{"formula": "Sr4Zn", "sg": "I4/mmm", "xc": "DFT-PBEsol", "E_f [eV per atom]": -0.05}
{"formula": "V3Ni2Ge3", "sg": "Cmcm", "xc": "DFT-PBE", "E_f [eV per atom]": -0.22}
{"formula": "Zr3Ir2Cu", "sg": "Cmmm", "xc": "DFT-r2SCAN", "E_f [eV per atom]": -0.70}
{"formula": "HfFeNiSi2", "sg": "I-4m2", "xc": "PET-OMat-S (machine-learned potential)", "E_f [eV per atom]": -0.68}
{"formula": "VWB4", "sg": "Pmmm", "xc": "DFT (LDA)", "remark": "doubtful: it includes the strain energy of another functional's geometry", "E_f [eV per atom]": -0.47}
{"formula": "Ti2Fe2Rh2GaAl", "sg": "P-4m2", "xc": "DFT (LDA)", "remark": "doubtful: it includes the strain energy of another functional's geometry", "E_f [eV per atom]": -0.78}
{"formula": "UPt4Cu", "sg": "F-43m", "xc": "MS1", "remark": "doubtful: the cells may be in different spin or electronic states, so their differences needn't come from the stated change", "E_f [eV per atom]": -0.46}
{"formula": "Cu2CdSnTe4", "sg": "I-42m", "xc": "DFT-r2SCAN", "E_f [eV per atom]": -0.28}
{"formula": "LaPtSn2Si", "sg": "I4mm", "xc": "r2SCAN+SOC", "E_f [eV per atom]": -0.72}
{"formula": "SrPb2Br6", "sg": "R-3m", "xc": "DFT-r2SCAN", "remark": "doubtful: it includes the strain energy of another functional's geometry", "E_f [eV per atom]": -1.63}
{"formula": "Ag4Hg2Sn2SOTe6", "sg": "Cm", "xc": "DFT-PBEsol", "E_f [eV per atom]": -0.15}
{"formula": "Au3Cu", "sg": "Pmmn", "xc": "rMS-RPBEl", "E_f [eV per atom]": -0.03, "experiment": "Au3Cu (phase not stated): formation enthalpy -16.1 kJ/mol (298 K)"}